{"compound": "CuAlGeS4", "space_group": "I-4", "method": "r²SCAN", "modulus of rigidity [GPa]": 30, "Young's modulus (Y) [GPa]": 76}
{"compound": "K2ZnSe2", "space_group": "#72", "method": "phonons at Γ and the response to a field (r2SCAN+rVV10)", "static dielectric constant used in AMSET": 7.6, "effective polar phonon energy [meV]": 23}
{"compound": "Sc4GeTe3", "space_group": "#65", "method": "the Boltzmann equation for a metal (on r2SCAN's electron-phonon coupling, with PBEsol's spin-orbit correction)", "r2SCAN electron mean free path at 300 K, including any spin-orbit correction [nm]": 6.4, "phonon contribution to the electrical resistivity at 300 K at the r2SCAN level, with any spin-orbit coupling (SOC) correction included [μΩ·cm]": 35.12, "300 K resistivity of 8-nm-wide square nanowires from r2SCAN, corrected for spin-orbit interaction where applicable [μΩ·cm]": 52.7, "electron transport relaxation time τ_tr at 300 K (Drude model, r2SCAN, incl. any SOC correction) [fs]": 13.6, "maximum-to-minimum directional resistivity ratio": 1.24, "phonon contribution to the resistivity at T = 300 K along the best-conducting axis [μΩ·cm]": 31.09}
{"compound": "SrV2O6", "space_group": "#62", "method": "perturbation theory (r2SCAN)", "electronic contribution to the dielectric constant as entered in AMSET": 4.3}
{"compound": "V6GaC4", "space_group": "#63", "method": "r²SCAN", "theoretical electronic band gap [eV]": 0.00}
{"compound": "YBi2O4Br", "space_group": "#123", "method": "HSE", "theoretical smallest direct gap [eV]": 2.82}
{"compound": "CsCdAsO4", "space_group": "P21/m", "method": "r²SCAN", "density [g/cm³]": 5.02, "energy relative to the most stable decomposition products [meV per atom]": 23, "E_coh [eV atom⁻¹]": 3.90}
{"compound": "Y3NiSn2", "space_group": "#62", "method": "r2SCAN+rVV10", "ω_p,mid/ω_p,max (principal values)": 0.71, "planar-surface α_s [%]": 51, "visible light transmission (VLT) at 10 nm film thickness [%]": 31, "plasmonic FOM (−Re ε/Im ε) at 1064 nm": 0.00, "reflectance at 1064 nm [%]": 55, "reflectivity difference ΔR between polarisations at λ = 1064 nm [points]": 9}
{"compound": "NdPdBi", "space_group": "#216", "method": "Boltzmann equation in r2SCAN", "relative coherence contribution to the lattice thermal conductivity at 300 K (r2SCAN) [%]": 0.75, "κ_ph anisotropy ratio (max/min, 300 K, r2SCAN-BTE)": 1.00, "worst-direction phonon thermal conductivity k_ph at 300 K (Boltzmann transport, r2SCAN) [W/(m K)]": 4.74, "mean fractional phonon linewidth ⟨Γ/ω⟩ at T = 300 K from r²SCAN [%]": 0.9, "κ_l,avg (300 K, phonon BTE, r2SCAN) [W/(m K)]": 4.74}
{"compound": "V2In", "space_group": "I4/mmm", "method": "r2SCAN+rVV10", "magnetic moment [μB/atom]": 0.00}
{"compound": "NdPt2B", "space_group": "#180", "method": "r²SCAN", "density [g/cm³]": 13.20, "energy relative to the most stable decomposition products [meV per atom]": -59, "DOS(E_F) [per eV per atom]": 0.25}
{"compound": "La2SbN", "space_group": "#129", "method": "r2SCAN+rVV10", "formation energy [eV atom⁻¹]": -1.61}
{"compound": "chalcopyrite GaAs0.5P0.5", "space_group": "#122", "method": "r2SCAN+rVV10", "r2SCAN phonon thermal conductivity in the a direction at 300 K from Boltzmann transport theory [W/(m K)]": 41.89, "lattice thermal cond. κ_latt ∥ b (T = 300 K, r2SCAN, Boltzmann eq.) [W/(m K)]": 41.89, "lattice thermal conductivity κ_L in the c direction at 300 K from the phonon BTE with the r2SCAN functional [W/(m K)]": 40.54, "r2SCAN BTE mean free path Λ_50 at 50% thermal conductivity accumulation at 300 K [nm]": 480.3, "r2SCAN-BTE orientationally averaged lattice thermal conductivity at 300 K in the isotopically pure limit [W/(m K)]": 42.48, "four-phonon scattering fraction for heat-carrying modes at 300 K from the Boltzmann transport equation with r2SCAN [%]": 9.0, "expt.": "GaAs0.5P0.5 (alloy, F-43m): thermal conductivity 0.14 W/(cm K) (polycrystal, 273 K, Te-, Se- or Si-doped, n = 2-4e18 cm-3)"}
{"compound": "Mg30CoAlO32", "space_group": "P4/mmm", "method": "r2SCAN+U", "modulus of rigidity [GPa]": 131, "Young's modulus (Y) [GPa]": 313}
{"compound": "Y4Zr3O12", "space_group": "#2", "system": "temperature: 300, grain: 20", "method": "GGA-PBEsol", "largest principal value of the PBEsol BTE lattice thermal conductivity tensor at 300 K [W/(m K)]": 6.90, "orientation-averaged κ_ph at 300 K with all elements monoisotopic, from PBEsol Boltzmann transport [W/(m K)]": 5.90, "4ph share of the total scattering rate of heat-carrying phonons in a PBEsol phonon BTE calculation at 300 K [%]": 3.9, "phonon mean free path at 50% cumulative lattice thermal conductivity at 300 K (BTE, PBEsol) [nm]": 50.9, "a-axis lattice thermal conductivity at 300 K (BTE, PBEsol) [W/(m K)]": 5.85, "κ_L along b at 300 K (BTE, PBEsol) [W/(m K)]": 6.72}
{"compound": "BeSiSb2(1 0 2) surface", "space_group": "#122", "method": "r²SCAN", "specific surface energy [J/m2]": 0.85}